DFT results

DFT (r2SCAN) run on TiTa8 (space group I4/mmm, no. 139), (101) surface plane finished: WF = 3.79 eV
DFT (r2SCAN) run on V6FeNi (space group Pm-3, no. 200), (110) surface plane finished: WF = 3.63 eV
DFT (r2SCAN) run on Hf8RuTe6 (space group Pmmn), (012) surface finished: WF = 3.68 eV
DFT (r2SCAN) run on Co3Ga (space group P6_3/mmc, no. 194), (0001) surface plane finished: WF = 4.88 eV
DFT (r2SCAN) run on FeCo6In3 (space group P2_1/m, no. 11), (010) surface plane finished: WF = 4.53 eV
DFT (r2SCAN) run on TiNiSi-type MnNiGe, (210) surface plane finished: WF = 4.76 eV
DFT (r2SCAN) run on Nb3V (space group Cmcm, no. 63), (221) surface plane finished: WF = 4.51 eV
DFT (r2SCAN) run on Co2Pt3 (space group I4/mmm), (107) surface finished: WF = 5.11 eV
r2SCAN+rVV10 run on VCr2C2 (space group Cmcm, no. 63), (011) surface plane, no spin finished: WF = 4.22 eV
r2SCAN+rVV10 run on YPdGa2 (space group Cmcm, no. 63), (112) surface plane finished: WF = 4.03 eV
DFT (r2SCAN) run on Hf2Ta2Rh (space group I4/mmm, no. 139), (001) surface plane finished: WF = 3.96 eV
DFT (r2SCAN) run on Zr5Mo (space group C2/m, no. 12), (001) surface plane finished: WF = 3.43 eV
r2SCAN+rVV10 run on SnSb3 (space group R-3m), (0001) surface finished: WF = 4.73 eV
DFT (r2SCAN) run on DyMnOs (space group Imma, no. 74), (110) surface plane finished: WF = 3.54 eV
DFT (r2SCAN) run on Ti2ZnAl (space group P4/mmm, no. 123), (203) surface plane finished: WF = 4.23 eV
DFT (r2SCAN) run on YNiIn2 (space group Cmcm), (041) surface, no spin finished: WF = 3.79 eV